Calculated properties

We ran PBEsol on r2SCAN geometries on the Pd_Au defect in purple plague (Fm-3m, cubic) (remark: not checked against measurements) and found that its Pd impurity formation energy, referenced to bulk Pd and bulk Au is -0.58 eV.
We ran r2SCAN on interstitial Ge diffusion in boron nitride (F-43m, cubic) (path: the lowest for long-range travel, charge 0) (remark: not checked against measurements) and found that its lowest principal component of the activation elastic dipole tensor, transition state minus the orientation average of the ground state (positive if the crystal expands) is -14.8 eV, its intermediate principal component of the activation elastic dipole, saddle point minus orientation-averaged ground state (positive if it expands the crystal) is -0.8 eV and its largest principal value of the saddle-point elastic dipole tensor relative to the orientationally averaged ground-state dipole tensor (positive for lattice expansion) is 13.4 eV.
We ran HSE06 on Ca on Ga's site in wurtzite GaN (P63mc) (charge +1, spin 1, about Cs symmetry, nucleus: Ga with 4 N at 1.93 to 1.95 Å, 4.68 Å from the atom with the most spin, mean of 2 alike) (remark: the isotropic part lacks core polarization) and found that its A_iso(⁶⁹Ga) is -4.56 MHz and its Ga-69 dipolar hyperfine constant A_dip (A∥ = A_iso + 2A_dip) is 1.52 MHz.
We ran r2SCAN on a Ga atom (bonded to 4 O; 3.77 Å from the defect) at interstitial H (charge +1; as a hydroxyl; nearest metals Zn at 2.4 Å, Zn at 2.5 Å, Zn at 2.6 Å, Zn at 3.2 Å and Zn at 3.2 Å) in Ga-Zn-O in the amorphous phase (Ga:Zn at. ratio 1:2) (remark: such values missed their lab check; a learned potential made the glass) and found that its ⁷¹Ga NMR quadrupolar coupling parameter C_Q is -12.6 MHz and its η (EFG) is 0.78.
When Mg_Hf-Sc_Hf in hafnium oxide (Pca2_1, orthorhombic) (lowest-energy configuration for each charge state) is calculated with DD-r2SCAN (remark: the pair may not be bound; its two charges lie on unlike sites or axes; not checked against measurements), the (-3/-1) transition level above the valence band is 2.01 eV, the ∂(ε(-1/-3) − E_VBM)/∂P is 6 meV/GPa and the rate of change with pressure of E_C − E_T for the (-1/-3) level is 5 meV/GPa.
When a surface Ti atom (bonded to 5 N, and to Cl of the adsorbate; level with the adsorbate-free surface's top heavy atom; one of 4 alike) beside intact adsorbed SnCl4 on clean TiN(100) (adsorbed at a surface density of 0.86 × 10¹⁴ per cm²) is calculated with PBEsol ΔSCF on r2SCAN+rVV10 geometries (remark: its lab check passed, but had no case like this), the Ti 2p3/2 CLS relative to the substrate component is 0.23 eV.
We ran HSE06-D3(BJ)//r2SCAN+rVV10 on the reaction O-H* + Ta(NtBu)(NEt2)3 → O-Ta(NtBu)(NEt2)2* + HNEt2 (first ligand exchange) on amorphous Ta2O5 with 4.7 OH per nm² (1.27 nm² cell) (remark: r2SCAN+rVV10 missed its lab check on barriers; no saddle was found; one patch of a glass that a learned potential made; the barrier from the intact adsorbed state is unknown) and found that its overall activation energy, largest rise from any state to a later one, with desorption included is 0.69 eV.
When BAs (F-43m) with Cd on 3.12% of the B sites (1.1×10²¹ cm⁻³) (periodic array of neutral dopants, at the undoped r2SCAN lattice, no spin-orbit coupling) is calculated with TASK on r2SCAN geometries (remark: not checked against measurements), the E_F depth below E_V (undoped host in the RBA, same hole density p) is 0.440 eV and the rigid-band density of states at the Fermi level of the undoped host at the same hole concentration is 4.2e+21 per eV per cm³.
When a shorted capacitor of monoclinic (P21/c) HfO2 (001) between Ru(0001) electrodes (8 cation planes thick, clamped to the polar phase's lattice, twofold axis a along the polar phase's long axis, hcp Ru strained to fit the film, abrupt single-domain model) is calculated with LDA on r2SCAN+rVV10 geometries (remark: not checked against measurements; the electrode is strained by up to 6.4%), the magnitude of the out-of-plane electric field in the film is 0.0 MV/cm.
When a Zn atom (bonded to 4 O; 2.68 Å from the defect) at interstitial H (charge -1; as a hydroxyl; nearest metals Zn at 2.2 Å, In at 2.3 Å, In at 2.4 Å, In at 2.6 Å and Zn at 2.7 Å) in In-Zn-O in the amorphous phase (In:Zn at. ratio 2:1) is calculated with r2SCAN (remark: such values missed their lab check; a learned potential made the glass; it may ionize in a larger cell; metals trap two of the electrons, and in HSE06 such forms are almost never as stable as charge +1; includes a lasting rearrangement of the glass), the electric quadrupole interaction constant C_Q(⁶⁷Zn) is -25.8 MHz and the η (EFG) is 0.78.
When the Ti_Y defect in cubic yttrium oxide (Ia-3, cubic) (Y site with 6 O ligands, mean bond length 2.28 Å, net spin moment 1 μB when the charge is +2 and 0 μB when it is +1, metastable geometry at charge +1) is calculated with DD-r2SCAN (remark: the host itself traps this carrier about as well), the (+1/+2) double donor level above the valence band is 1.12 eV and the (+1/+2) double donor level below the conduction band is 5.69 eV.
We ran r2SCAN on a free-standing [111] NW (diameter 1.52 nm) of iridium (Fm-3m, cubic) (85 atoms per period) and found that its average bond length change upon relaxation from the ideal cut is -1.2 % and its maximum internuclear distance across the wire is 14.0 Å.
We ran optB88-vdW on rev-vdW-DF2 geometries on an ordered monolayer of the phosphonic acid C8H19O3P (R-PO(OH)2 → RPO3* + H2, R = octyl) on clean Rh(111) (remark: not checked against measurements; a small difference, which magnifies errors) and found that its incremental reaction energy per added molecule (3.22 → 4.02 nm⁻², negative if exothermic) is -2.0 eV and its incremental reaction energy per added molecule (4.02 → 4.60 nm⁻², negative if exothermic) is -1.6 eV.
When the reaction SiH3Cl* → SiH2Cl* + H* on Si-terminated PtSi(011) (axes b < a < c) precovered with 17.7 Pt per nm² (simulation cell of 1.58 nm² in the surface plane) is calculated with harmonic transition-state theory on RPBE//rev-vdW-DF2 (remark: an adsorbed state may be short-lived; it may split as it lands; the path may rise further; only an estimate, as no saddle converged; further bonds break past the saddle; the reactant is unbound in this method, so this means little), the decadic logarithm of the forward rate coefficient in s⁻¹ at 200 °C is 12.2, the decadic logarithm of the forward rate coefficient in s⁻¹ at 300 °C is 12.2 and the decadic logarithm of the forward rate coefficient in s⁻¹ at 400 °C is 12.2.
We ran harmonic transition-state theory on optB88-vdW//rev-vdW-DF2 on breakdown of Hf(CH3O)(CH3) already adsorbed on Hf/N-terminated HfN(100) into Hf(CH3O)* and CH3* (remark: the same calculation in rev-vdW-DF2 missed its lab check on barriers) and found that its decadic logarithm of the forward rate coefficient in s⁻¹ at 200 °C is -2.3, its decadic logarithm of the forward rate coefficient in s⁻¹ at 300 °C is 0.3, its decadic logarithm of the forward rate coefficient in s⁻¹ at 400 °C is 2.2 and its log₁₀(k_−1/s⁻¹), reverse step, per site with θ = 1 for each reacting adsorbate, T = 300 °C is 7.7.
We ran HSE06 on Si_Hf-Si_Hf in hafnon (hafnium silicate) (charge +3, spin 3/2, about C1 symmetry, nucleus: O with 1 Si at 1.70 Å and 1 Hf at 2.36 Å, with the most spin) and found that its ¹⁷O Fermi contact term is -14.1 MHz, its ¹⁷O anisotropic HFCC A_aniso (A∥ = A_iso + 2A_aniso) is -43.4 MHz, its ¹⁷O C_Q is -14.9 MHz, its quadrupole asymmetry parameter is 0.34, its spin-up minus spin-down electron count in the atom's Voronoi cell is 0.894 electrons and its net s-electron spin within the atom's projector augmented-wave sphere is 0.012 electrons.
We ran r2SCAN on r2SCAN+rVV10 geometries on an isolated slab with 6 metal-atom layers built from bulk P21/c HfO2 in the (-111) orientation (2 H2O on each face, 2 Gd_Hf + 1 V_O per 44 Å² cell, dopants mid-film) (remark: not checked against measurements) and found that its dopant formation energy with bixbyite Gd2O3 as source and monoclinic HfO2 as sink is 0.830 eV per Gd.
When in-plane Mg diffusion at the Rh(111)/TiN(111) coincidence interface (Ti-terminated TiN) (16:13 lattice match, 13.9° rotation, strains of -0.4% and -0.4% in TiN) is calculated with PBEsol (remark: the same calculation in r2SCAN missed its lab check; an idealized interface; metastable, as the host can rebuild around the defect), the energy of substitutional Mg paired with an Rh-site vacancy, relative to the lowest-energy Mg state there is 1.45 eV.
We ran r2SCAN on an O atom (bonded to 3 In and 1 Ga; 3.21 Å from the defect) at an O vacancy (charge 0; the missing O was bonded to 3 In; nearest metals In at 1.6 Å, In at 1.9 Å, In at 2.3 Å, In at 3.3 Å and In at 3.5 Å) in In-Ga-O in the amorphous phase (In:Ga at. ratio 2:1) (remark: such values missed their lab check; a learned potential made the glass) and found that its C_Q (e²qQ/h) of ¹⁷O is 2.05 MHz and its η (EFG) is 0.66.
When Be-Ti co-doped h-BN-like GaN (12.5% Be, 12.5% Ti of cation sites), constrained to be planar (fully relaxed Ga36Be6Ti6N48 supercell, one special quasi-random structure) is calculated with r2SCAN+rVV10 (remark: not checked against measurements), the energy above the wurtzite phase is 337.6 meV per formula unit.
We ran RPBE-D3//r2SCAN+rVV10 on SiF4 on hydroxylated wurtzite ZnO(0001) (5.6 bridging OH/nm²) (molecular adsorption, coverage 0.92 nm⁻²) (remark: not checked against measurements; the slab has an unscreened polarization field; a bond of the surface opens) and found that its adsorption energy, negative when adsorption is favourable is -1.38 eV.
When gaseous GeBrI2 (name: bromodiiodogermyl radical) is calculated with binary-encounter-Bethe (BEB) theory on G0W0 levels//ωB97X-D3(BJ) (remark: not checked against measurements), the electron kinetic energy at the ionisation cross-section peak (E_peak) is 54 eV.
We ran r2SCAN on Ir on Y's site in rhombohedral YOF (R-3m) and found that its Bader charge on Ir for defect charge state q = -2 is 0.47 e.
When the reaction Al(dmap)Cl2* → AlCl2* + dmap* on Al/Cu-terminated η2-CuAl(001) (axes b < c < a) (dmap: 1-dimethylamino-2-propoxide) is calculated with harmonic transition-state theory on rev-vdW-DF2 (remark: this method missed its lab check on barriers; the surface itself rearranges; DFT didn't follow the whole path), the decadic logarithm of the forward rate coefficient in s⁻¹ at 200 °C is 3.1, the decadic logarithm of the forward rate coefficient in s⁻¹ at 300 °C is 4.9, the decadic logarithm of the forward rate coefficient in s⁻¹ at 400 °C is 6.1, the log₁₀(k_−1/s⁻¹), reverse step, per site with θ = 1 for each reacting adsorbate, T = 300 °C is 7.4 and the reactive sticking coefficient at 300 °C (log10) is 0.0.
When V solute in ruthenium monosilicide (Pm-3m, cubic) (Δμ_i ≤ 0 and vacancy E_f ≥ 0 as the only bounds on the rich limits, no limits from other compounds) is calculated with PBEsol on r2SCAN geometries (remark: the same calculation in r2SCAN missed its lab check; the lone guest isn't fully relaxed; this route is in doubt), the equilibrium activation energy for diffusion by the Ru vacancy mechanism, relative to its most stable site (Ru-rich limit) is 5.58 eV and the equilibrium activation energy for diffusion by the Ru vacancy mechanism, relative to its most stable site (Si-rich limit) is 4.07 eV.
We ran RPBE//r2SCAN+rVV10 on the etch step (*O)SnF3 + HF(g) + H2O(g) → *OH + H2O(g) + SnF4(g) (HF breaking the last Sn-O back bond, with H2O as the proton's relay; once the site has reacted with 2 HF; Sn in place of the reacting Si atom; the site also has a dative bond to *OH) on (101) surface of α-cristobalite SiO2 with a single-silanol density of 4.9 nm⁻² (periodic slab with a lateral area of 1.63 nm²) (remark: r2SCAN+rVV10 missed its lab check on barriers; a barrierless path may exist; a higher saddle may lie on the way; the saddle covers only a later part of the step) and found that its E_TS (relative to separated reactants) is 0.64 eV.
We ran HSE06 (partly with r2SCAN force constants) + T-matrix and Boltzmann transport on H on P's site in zinc-blende BP (F-43m) (charge -1, 1 unpaired electron, H relaxed off the site, no free-carrier scattering, 1e20 defects/cm³) (remark: the same calculation in r2SCAN missed its lab check on dopants that give free carriers; leaves out scattering by the defect's spin or reorientation; from a small supercell, whose images affect the defect strongly) and found that its mean inverse phonon lifetime at 1.5 THz from the defect mass difference alone is 0.030 ns⁻¹, its mean inverse phonon lifetime at 2 THz from the defect mass difference alone is 0.093 ns⁻¹, its mean inverse phonon lifetime at 3 THz from the defect mass difference alone is 0.45 ns⁻¹, its mean inverse phonon lifetime at 4 THz from the defect mass difference alone is 1.4 ns⁻¹, its mean inverse phonon lifetime at 6 THz from the defect mass difference alone is 6.6 ns⁻¹ and its mean inverse phonon lifetime at 8 THz from the defect mass difference alone is 26 ns⁻¹.
When the reaction Ti(N(CH3)2)2Cl2* → Ti(CH3NCH2)(N(CH3)2)Cl2* + H* on Al-terminated γ-TiAl(110) precovered with 6.6 H per nm² (simulation cell of 1.37 nm² in the surface plane) is calculated with RPBE//rev-vdW-DF2 (remark: the layer has a lower arrangement that the search missed; counts from the reactant's rearranged layer; the top may be too high, as its layer is in a higher form than the reactant's), the TS energy vs. gas-phase reactant is 1.11 eV and the TS energy shift, covered minus clean surface, gas-referenced is 0.06 eV.
When H interstitial in an amorphous In-La mixed oxide (In:La = 5:1 by moles of metal) is calculated with HISS (remark: a learned potential made the glass; not checked against measurements; some of its traps are shallow in r2SCAN, and may ionise in a larger cell), the site-to-site variation (standard deviation) of the +1/-1 defect level is 0.33 eV and the site-to-site variation (standard deviation) of the +1/-1 level, after any energetically favorable hop at each charge is 0.33 eV.
We ran LAK on r2SCAN geometries on an O atom (of a hydroxyl; neighbours Ga at 2.02 Å (which has 5 O), Ga at 2.15 Å (5 O), In at 2.32 Å (6 O); H at 0.991 Å; 0.99 Å from the defect) at interstitial H (charge +1; as a hydroxyl; nearest metals Ga at 2.5 Å, Ga at 2.6 Å, In at 2.8 Å, Ga at 2.8 Å and Ga at 2.8 Å) in In-Ga-O in the amorphous phase (In:Ga at. ratio 1:5) (remark: such values missed their lab check; a learned potential made the glass; includes a lasting rearrangement of the glass; the sign means little, as η is near 1) and found that its C_Q (e²qQ/h) of ¹⁷O is -4.41 MHz and its η (EFG) is 0.82.
We ran PBEsol on rescaled r2SCAN geometries on a freestanding (001) thin film (t = 1.14 nm) of tantalum phosphide (I4_1md, tetragonal) (non-symmetric slab, 8 layers of atoms, tantalum-terminated upper face decorated with ordered chlorine adatoms (9 nm⁻²), at 300 K, current parallel to the less resistive <100> axis in the film plane) (remark: not checked against measurements; for the clean film: functionals differ widely on its moments) and found that its ballistic conductance relative to the clean film along the same crystal direction is 0.676.
When La_Hf-H_i in ordered Hf0.5Zr0.5O2 (Pc, monoclinic) (polar orthorhombic phase, Hf and Zr in alternate (001) planes, charge +1, spin 1/2, about C1 symmetry, nucleus: Zr with 7 O at 2.01 to 2.35 Å, 2.11 Å from the atom with the most spin) is calculated with PBEsol on HSE06 geometries (remark: a lower, rearranged state exists; the isotropic part is numerically unsure by about 3 MHz; the isotropic part lacks core polarization), the ⁹¹Zr isotropic hyperfine coupling constant is 9.34 MHz.